According to r2SCAN+rVV10, triclinic C6H12O14P2Zn (space group P-1) has an energy above hull of 133 meV/atom, a cohesive energy of 4.65 eV/atom and a density of 2.30 g/cm³.